First-principles data

Cl replacing Cu at the Σ5 [001](210) symmetrical tilt boundary of fcc Cu, GB coverage of one Cl atom per 0.14 nm², uniaxial strain along the GB normal at 0 K with no lateral strain, 30-site bicrystal supercell, shortest dimension 3.6 Å, 12 Å between GBs, zero strain at the solute-free bicrystal length, positive in tension
functional: RPBE
normal stress (at 18% strain): 0.8 GPa
normal stress (at 21% strain): 2.9 GPa
normal stress (at 24% strain): 5.4 GPa
normal stress (at 27% strain): 7.4 GPa
normal stress (at 30% strain): 9.2 GPa
normal stress (at 33% strain): 10.6 GPa

defect-free fcc Ir, minimal cell that admits no slip, under tension along the (210) plane normal at 0 K, no transverse strain or shear, positive stress means tension
functional: GGA-PBEsol
normal stress (at 31.5% strain): 50.7 GPa
normal stress (at 33% strain): 50.6 GPa
normal stress (at 36% strain): 50.5 GPa
normal stress (at 39% strain): 50.3 GPa

interstitial B at the Σ5 (310)[001] symmetric tilt grain boundary in CsCl-type NiAl, GB coverage of one B atom per 0.52 nm², uniaxial strain along the GB normal at 0 K with no lateral strain, 112-site bicrystal supercell, shortest dimension 5.7 Å, 13 Å between GBs, zero strain at the solute-free bicrystal length, positive in tension
functional: RPBE
normal stress (at 0% strain): -1.7 GPa
normal stress (at 3% strain): 4.1 GPa
normal stress (at 6% strain): 8.8 GPa
normal stress (at 9% strain): 12.6 GPa
normal stress (at 12% strain): 15.7 GPa
normal stress (at 15% strain): 17.9 GPa